First-principles data

HSE06 predicts that Ba5 Cd5 Zn1 [Amm2, orthorhombic] (biaxially strained by -1% in the (001) plane) has a volume of 36.3 Å³ per atom.

rev-vdW-DF2 predicts that Pt1 S6 Ti1 V1 [Cm, monoclinic] (biaxially strained by -1% in the (010) plane) has a net magnetic moment of 0.11 μB per atom.

SG4 gives Cu3 Ir1 Ta4 [Pmmm, orthorhombic] (+0.75% strain applied along the [010] axis) a volume of 14.9 Å³ per atom.

SevenNet-0 (machine-learned potential) gives Ag1 Co1 Cu1 Ni1 [Pmm2, orthorhombic] a bulk modulus of 134 GPa.

PBEsol gives Ti3Pd5 [P4/mmm] (at 5 GPa) a density of states within about 0.2 eV of the Fermi level of 0.651 states/eV per atom.

r2SCAN gives I1 O3 Rb1 [R3m, rhombohedral] a density of 4.656 g/cm³, a lattice constant a of 6.392 Å and a mean distance from the Rb site to its 12 nearest neighbours of 3.229 Å. Experimentally, I1 O3 Rb1 (R3m) has a density of 4.56 g/cm³ and a = 4.52 Å (perovskite, pseudocubic one-formula cell).

HSE06 predicts that Rb2CuAgHfTe4 [C222] (at 1 GPa) has a volume of 32.8 Å³ per atom.

HSEsol predicts that Hg3ZnS4 [P-43m] (P-42m order) has a calculated band gap of 0.90 eV.

HSE06 gives Ga2 S2 Se1 Te1 Zn1 [P1, triclinic] (+1.6% strain applied along the [001] axis) a lattice constant a of 5.558 Å, a lattice constant b of 5.579 Å, a lattice constant c of 6.696 Å, a density of 4.590 g/cm³, a mean distance to the nearest neighbour of 2.378 Å and a longest distance from Ga to its first shell of neighbours of 2.602 Å.

MACE-MPA-0+D3(BJ) (machine-learned potential) predicts that ordered GaTe0.5Se0.5 [P-6m2, hexagonal] (P-6m2 atomic arrangement with 0% mixed pairs) has a formation energy of -0.44 eV per atom.

mBEEF gives PbSi4C7 [Amm2] (remark: doubtful: it includes the strain energy of another functional's geometry) a formation energy of 1.17 eV per atom.

WC gives Ag2 In1 Ni2 Pd1 [P3m1, trigonal] a calculated band gap of 0.00 eV.